Computed values

## CoNb<sub>8</sub> (space group I4/mmm), (100) slab, 19.2 Å film
r²SCAN results
remark: doubtful: the cells may be in different spin or electronic states, so their differences needn't come from the stated change
electron work function: 3.66 eV

## MgZrZn2, (110) film, about 9 Å thick, with Ag for the outermost Mg
r²SCAN results
electron work function: 4.12 eV

## cubic HgTe (space group F-43m), Bi atom occupying a Hg lattice site (Bi<sub>Hg</sub>), 1 in 16
r²SCAN results
remark: doubtful
substitution energy E<sub>sub</sub>: 0.92 eV

## Ba2YS3 (space group P-3m1)
PBEsol results
remark: without LO-TO splitting
highest phonon wavenumber at q = 0 (without LO–TO splitting): 254 1/cm

## Y<sub>2</sub>PTe (space group R3m)
HSE06 results
electronic DOS in a window of about ±0.4 eV centered on the Fermi energy: 0.381 states/eV per atom

## Ni<sub>2</sub>MoSi<sub>3</sub> (space group R3m), Nb atom occupying a Mo lattice site (Nb<sub>Mo</sub>), 1 in 4
HSE12 results
electronic DOS in a window of about ±0.4 eV centered on the Fermi energy: 0.230 states/eV per atom

## Ga<sub>5</sub>InMg<sub>6</sub> (space group C2/m), (010) slab, 19.3 Å film
r²SCAN results
electronic DOS in a window of about ±0.2 eV centered on the Fermi energy: 0.378 states/eV per atom

## Al<sub>5</sub>Ga<sub>3</sub>As<sub>7</sub>Sb (space group Cm), neutral Al on the As site (Al<sub>As</sub>) (site 6 of 7), 32-atom cell
r2SCAN+D3(BJ) results
remark: doubtful: the moment doesn't fit the electron count, so bands are partly filled on this k-mesh
total spin moment m<sub>s</sub> of the cell: 1.083 μ_B
maximum local spin moment: 0.169 μ_B

## As2S5 (space group C2/c)
r2SCAN+D3(BJ) results
computed largest gap near E<sub>F</sub>: 1.593 eV
computed energy gap between occupied and unoccupied states: 1.593 eV
experiment: As2S5 (amorphous): optical gap = 2.2 eV (optical absorption edge)

## In<sub>2</sub>BiSbTe<sub>6</sub> (space group Pm), 2D sheet, 2 layers
r2SCAN+D3(BJ) results
average nearest-neighbor distance ⟨d<sub>NN</sub>⟩: 2.954 Å
thickness d from the bottommost to the topmost atom: 17.43 Å
average layer spacing d<sub>avg</sub>: 10.26 Å

## Ru<sub>4</sub>WTi<sub>5</sub> (space group P4/mmm)
PBEsol results
average volume per atom: 14.4 Å³/atom

## IrBa<sub>3</sub>O<sub>6</sub> (space group C2/m), (010) slab, 9.0 Å film
r²SCAN results
remark: not the ground state; doubtful: the cells may differ in a second way, such as a distortion that only some of them made, so their differences needn't come from the stated change
surface energy γ: 0.97 J/m^2

## Ca2MgMoO6 (space group Fm-3m)
PBEsol results
ε<sub>∞</sub> (isotropic average): 5.093
n<sub>∞</sub> (orientational average): 2.257
Δn (n<sub>e</sub> − n<sub>o</sub>): 0.000

## FeB<sub>2</sub>O<sub>4</sub> (space group C2/c), neutral B on the Fe site (B<sub>Fe</sub>), 28-atom cell
optPBE-vdW results
remark: not the ground state
computed energy gap between occupied and unoccupied states: 0.020 eV

## Mo<sub>10</sub>Si<sub>5</sub>P (space group C2), neutral Si vacancy defect (v<sub>Si</sub>) (next to 8 Mo and 2 P), 32-atom cell, from the pure elements
HSE06 results
remark: doubtful: it includes the strain energy of another functional's geometry
formation energy E<sub>f</sub>: 1.56 eV

## 4Ha-TaSe<sub>2</sub>, 2D sheet, 4 layers
r2SCAN+D3(BJ) results
electronic DOS in a window of about ±0.2 eV centered on the Fermi energy: 0.769 states/eV per atom

## ordered AlP<sub>0.5</sub>Sb<sub>0.5</sub> (space group R3m), (11-20) slab, 8.2 Å film
PBEsol results
electron affinity χ: 4.35 eV

## TiO<sub>2</sub>-B, Zr atom occupying a Ti lattice site (Zr<sub>Ti</sub>) (6-fold site), 1 in 12
HSE06 results
substitution energy E<sub>sub</sub>: -0.77 eV

## CrWB2 (space group I41md)
BEEF-vdW results
electronic DOS in a window of about ±0.4 eV centered on the Fermi energy: 0.559 states/eV per atom
ΔH<sub>mix</sub> relative to CrB (I41/amd) and WB (I41/amd): 6.067 meV atom⁻¹

## GaTlF<sub>6</sub> (space group R-3), neutral F vacancy defect (v<sub>F</sub>), 32-atom cell, from the pure elements
LDA results
remark: doubtful: it includes the strain energy of another functional's geometry
formation energy E<sub>f</sub>: 3.64 eV

## CoRuZrSc (space group F-43m), Ni atom occupying a Co lattice site (Ni<sub>Co</sub>), 1 in 8
PBEsol results
remark: doubtful: the cells may be in different spin or electronic states, so their differences needn't come from the stated change
substitution energy E<sub>sub</sub>: -0.10 eV

## HfGe<sub>2</sub>Si<sub>3</sub>N<sub>8</sub> (space group R-3m), neutral Si on the Ge site (Si<sub>Ge</sub>), 28-atom cell
EV93 results
computed largest gap near E<sub>F</sub>: 1.492 eV
computed energy gap between occupied and unoccupied states: 1.492 eV

## ordered Mg<sub>0.25</sub>Cd<sub>1.75</sub>Si (space group P-43m)
PET-OMAD-S (machine-learned potential) results
average volume per atom: 21.4 Å³/atom

## Pt<sub>2</sub>B (space group P6<sub>3</sub>/mmc), Ti atom occupying a Pt lattice site (Ti<sub>Pt</sub>), 1 in 16
PET-MAD-S 1.6 (machine-learned potential) results
substitution energy E<sub>sub</sub>: -1.27 eV